Formula; System; Theory; Remark; Result
AlMe3 adsorbed on bare rutile SnO2(110); coverage 0.78 per nm², intact; rev-vdW-DF2//r²SCAN+rVV10; "not checked against measurements; the gap nearly closes, so it's sensitive to the cell and method; depends on the slab's thickness; at best metastable, as a reacted form is lower in r2SCAN+rVV10"; E(adsorbate/surface) − E(surface) − ½E(Al2Me6) -1.18 eV
surface reaction SiH2Cl_ads → SiHCl_ads + H_ads on single-crystal Ru(0001); -; harmonic transition-state theory on RPBE//rev-vdW-DF2; -; "log10(k_f/s⁻¹) at 200 °C 8.8; log10(k_f/s⁻¹) at 300 °C 9.5; log10(k_f/s⁻¹) at 400 °C 10.0; lg(k_rev/s⁻¹) at 300 °C, site-normalised, unit coverages 7.9"
second intermediate in the aqueous cleavage of the Ge-Si bond of Ge(SiH3)F2-SiH3 (a cluster model of SiGe) by F⁻; "3 further explicit waters, etchant at 1 mol/L, associative path; at this point: adduct"; ωB97M-V/SMD//B3LYP-D4; -; "Ge(central)–Si(leaving) Wiberg index 0.87; IAO partial charge of the central Ge 1.07 e; IAO charge on the leaving Si 0.33 e; Wiberg bond index of the newly formed Ge–O bond 0.22"
amorphous TiO2 with 4.1 OH per nm², carrying the product of O-H* + MoF6 → O-MoF5* + HF (with that O pulled off the surface in the product's settled form); H2 adsorbed, surface cell area 1.46 nm²; transition-state theory on ωB97M-V//r²SCAN+rVV10; "not checked against measurements; one patch of a glass that a learned potential made; the precursor's own reaction is doubtful; the reference surface relaxed to a lower form"; "log10(k_des/s⁻¹) for molecular desorption at 150 °C 12.2; log10(k_des/s⁻¹) for molecular desorption at 250 °C 12.1; log10(k_des/s⁻¹) for molecular desorption at 350 °C 12.0; log10(k_des/s⁻¹) for molecular desorption at 450 °C 11.9"